Computed values

* first transition state in the aqueous cleavage of the Ge-O bond of GeH3-OH by HF with H3O⁺, 3 further explicit waters, etchant at 1 mol/L, its parts already together, associative path; at this point: Ge-F forms and H transfer: ωB97M-V/SMD//B3LYP-D4 Wiberg bond index of the Ge–O bond to the leaving group 0.45, IAO charge on the central Ge atom 0.81 e, IAO charge on the leaving O -0.70 e, bond order (Wiberg) of the nascent Ge–F bond 0.22